r2SCAN meta-GGA gives Ba2TiRuO6 (space group P4/mmm) (remark: doubtful: it includes the strain energy of another functional's geometry) a ΔE relative to Fm-3m of 10.95 meV/atom.
revPBE gives Pb2ZrNbO6 (space group P4mm, no. 99) (remark: doubtful: it includes the strain energy of another functional's geometry) a ΔE relative to Fm-3m of -3.75 meV/atom.
GGA-PBE gives Ba2BiTaO6 (space group R-3, no. 148) a ΔE relative to Fm-3m of -20.02 meV/atom.
GGA-PBE gives K2SnBr6 (space group P2_1/c, no. 14) a ΔE relative to Fm-3m of -18.34 meV/atom.
PBE+D3(BJ) gives ZrS2 (space group P6_3/mmc, no. 194) a ΔE relative to Fm-3m of -41.76 meV/atom.
PET-OMAD-S (machine-learned potential) predicts that Ni2In-type Rb2S has a ΔE relative to Fm-3m of 63.52 meV/atom.
SCAN gives Ni3Pd (space group Pmmn, no. 59) (remark: doubtful: it includes the strain energy of another functional's geometry) a ΔE relative to Fm-3m of -95.01 meV/atom.
DFT-LDA gives anticotunnite Na2S a ΔE relative to Fm-3m of 24.78 meV/atom.
revPBE predicts that Ba2ZrTiO6 (space group P4mm, no. 99) (remark: doubtful: it includes the strain energy of another functional's geometry) has a ΔE relative to Fm-3m of -6.81 meV/atom.
PET-OMAD-S (machine-learned potential) predicts that Cu2Te (space group C2/c, no. 15) has a ΔE relative to Fm-3m of 70.75 meV/atom.
SevenNet-0 (machine-learned potential) predicts that AuBi3 (space group Pm-3m, no. 221) has a ΔE relative to Fm-3m of 3.41 meV/atom.
GGA-PBEsol predicts that BaSrZr2O6 (space group Cmmm, no. 65) has a ΔE relative to Fm-3m of -9.46 meV/atom.
PBE+D3 predicts that tetragonal K2SnCl6 (remark: doubtful: it includes the strain energy of another functional's geometry) has a ΔE relative to Fm-3m of 3.32 meV/atom.